DFT results

According to DFT-r2SCAN, CaY2SnO6 in #146 has a nearest neighbours (Sn–O) of 2.07 Å, a nearest neighbours (Y–O) of 2.21 Å and a nearest neighbours (Ca–O) of 2.26 Å.